First-principles data

Crystal & Space group & System & Theory & Computed band gap [eV] \\
\hline
HgIn4Sb4S & R3m & +1% uniaxial strain along [1-100] & HSE & 0.2 \\